First-principles data

Compound  Theory  Adatom–Cu bond length (shortest) at the most stable site [Å]  zad − z_top(clean) at the lowest-energy site [Å]  net atomic charge from Bader analysis at the most stable site [e]  abs(μ_spin) on the adatom (Hirshfeld, lowest site) [μB]
single Pt adatom on the Cu(111) surface  r²SCAN+rVV10  2.40  1.84  -0.48  0.00